crystal, space group, method, shear modulus [GPa], Young's modulus [GPa], Poisson ratio, density [g/cm³], hydrostatic bulk modulus [GPa], universal anisotropy index
orthorhombic AuSrBaSi3, Fmmm, r2SCAN meta-GGA, 47.4, 115, 0.21, 5.61, 64.7, 0.46
triclinic RuCr2Se4, P-1, r2SCAN meta-GGA, 26.0, 63.7, 0.23, 5.98, 37.9, 1.8
monoclinic Zn3Cu2Mg4, C2/m, r2SCAN meta-GGA, 33.3, 85.4, 0.28, 4.63, 63.7, 0.96
tetragonal Al2Ir3Fe, P4/mmm, r2SCAN meta-GGA, 125, 322, 0.29, 14.1, 252, 0.25